Computed values

## Ti6TlSnC2 [Fm-3m, no. 225]
HSE06 results
cell volume per atom: 14.9 Å³ per atom

## Cu2ZnSiSe4 [Pmn21, no. 31], Ag_Si, 1 in 4
r2SCAN results
theoretical largest spacing between adjacent energy levels near the Fermi level: 0.884 eV
theoretical gap between the highest occupied and lowest unoccupied levels: 0.000 eV
expt.: undoped Cu2ZnSiSe4 (orthorhombic, wurtzite-derived, Pmn21): band gap = 2.2 eV

## Ta10Ge7 [P-31m, no. 162], Zn_Ge (6-fold site), 1 in 14
HISS results
DOS within ~0.4 eV of E_F: 0.350 states/eV per atom

## MgCd2Cl6, V_Cl^0 (next to 1 Cd and 2 Mg) in a sheet, 27-atom cell
HSEsol results
remark: doubtful
ionization energy: 5.61 eV

## MgHfPt2Sb2 [I-42d, no. 122], (110) surface, 4.5 Å film
HISS results
theoretical band gap E_g: 0.57 eV

## Cs2MnCl6 [Fm-3m], neutral Mn interstitial, 36-atom cell
TASK results
net spin magnetization integrated over the cell: 19 Bohr magnetons
maximum site-projected spin moment: 4.226 Bohr magnetons

## YCuSi [Pmmm, no. 47], V_Cu^0, 24-atom cell
PBEsol results
DOS within ~0.4 eV of E_F: 0.526 states/eV per atom

## La2PdZn [P21/m, no. 11], (100) surface, 11.1 Å film
PBEsol results
DOS within ~0.2 eV of E_F: 1.007 states/eV per atom

## CsScS2 [R3m], neutral S vacancy (site 2 of 2), 28-atom cell
LDA results
net spin magnetization integrated over the cell: 0.000 Bohr magnetons
maximum site-projected spin moment: 0.000 Bohr magnetons

## Cd2SnO4 [C2/m, no. 12], (110) surface, 12.5 Å film
mBEEF results
remark: doubtful: it includes the strain energy of another functional's geometry
surface energy σ: 0.50 J/m2

## Mn2AlSi [P4/mmm, no. 123], As_Si, 1 in 8
PET-OMat-S (machine-learned potential) results
substitution energy E_sub: 1.05 eV

## Ti2Au [I4/mmm, no. 139], (001) surface, 11.1 Å film
HSE06 results
electron work function: 4.27 eV

## L12 TmIn3
MS0 results
magnetic moment per atom: 0.37 μ_B/atom

## Zr3Ga3Al, thin film exposing the (100) face, about 10 Å thick (on the ordered crystal's own axes), with Cd for the outermost Al
r2SCAN results
DOS within ~0.2 eV of E_F: 0.577 states/eV per atom

## GdCr2Si2 [I4/mmm, no. 139], (100) surface, 7.6 Å film
r2SCAN results
remark: doubtful
electron work function: 4.06 eV

## BaSr3Pd [Pm-3m, no. 221], K_Ba, 1 in 8
optB88-vdW results
DOS within ~0.4 eV of E_F: 0.823 states/eV per atom

## Co4Zn [I4/m], (101) surface, 8.9 Å film
HISS results
remark: doubtful: the cells may be in different spin or electronic states, so their differences needn't come from the stated change
electron work function: 3.83 eV

## Sr2Ga3 [Cmcm, no. 63], (001) surface, 10.8 Å film
PBEsol results
electron work function: 3.27 eV

## Mo2IrNiGe2 [P-4m2], (001) surface, 18.9 Å film
BLYP results
magnetic moment per atom: 0.10 μ_B/atom

## Mg2IrSi2 [P4/mbm], neutral Si-on-Mg antisite, 40-atom cell
r2SCAN results
DOS within ~0.4 eV of E_F: 0.177 states/eV per atom

## SrAg9Zn3 [P-1], neutral Ag vacancy (12-fold site), 26-atom cell, from the pure elements
HSE06 results
remark: doubtful: it includes the strain energy of another functional's geometry
formation energy E_f: 0.77 eV

## Ni2MnGa [I4/mmm, no. 139], (100) surface, 7.5 Å film
MS0 results
electron work function: 4.44 eV

## Pd3In [Pm-3m, no. 221], Ge_In, 1 in 8
HSE06 results
substitution energy E_sub: 0.52 eV

## Sc6PtTe2 [P-62m, no. 189], (10-10) surface, 13.4 Å film
r2SCAN results
electron work function: 3.34 eV